Simulation summary

formula, case, method, remark, quadrupole coupling C_Q of ¹⁷O [MHz], field-gradient asymmetry η
a-InGaZnO₄ at a low density of 5.53 g/cm³, "O atom (bonded to 1 In, 1 Ga and 2 Zn; 3.14 Å from the defect) at an O vacancy holding one H (charge -1; as H on metal; the missing O was bonded to 2 In and 1 Zn; nearest metals Zn at 1.7 Å, In at 1.7 Å, In at 2.3 Å, Zn at 3.2 Å and In at 3.3 Å)", r²SCAN, "such values missed their lab check; a learned potential made the glass; metals trap two of the electrons, and in HSE06 such forms are almost never as stable as charge +1; the sign means little, as η is near 1", 4.16, 0.91